Calculated properties

At the r²SCAN level, orthorhombic scandium sesquiselenide (Pnma) (+2% biaxial strain parallel to (100), zero out-of-plane strain) shows a mean nearest-neighbor separation of 2.781 angstrom, a d_min(Sc–first shell) of 2.767 angstrom and a maximum first-shell bond length around scandium of 2.888 angstrom.
At the GGA-PBEsol level, hexagonal Ti3Co3Ge2Si (P-6) shows a DOS within ~0.2 eV of EF of 0.766 states/eV per atom.